Within r²SCAN+rVV10, a top Al atom (originally bonded to 3 F and 3 O) carrying 2 OCH3 (the surface has 2 F fewer) on fluorinated α-Al2O3(0001), θ(F) = 10.2 nm⁻² (after surface restructuring, in a cell of 1.37 nm²) (remark: the starting site has a lower form; the surface has many rebuilt forms, and lower ones may exist) is found to have a Bader atomic charge of Al of 2.60 e, a net Bader charge of all ligands of -1.68 e, an outward atomic displacement of Al of -0.05 Å, a shortest Al–surface bond length of 1.75 Å and a number of bonds anchoring the aluminum atom to the surface that remain of 4.